bare α-Al2O3(1-102), ordered monolayer of the amine C10H6F17N (R-NH2 → RNH2*, R = 1H,1H,2H,2H-perfluorodecyl), 2.05 molecules per nm², 1 per cell by optB88-vdW on rev-vdW-DF2 geometries (remark: not checked against measurements) → reaction energy per molecule relative to the uncoated surface and gas-phase molecules (negative = favorable) -3.03 eV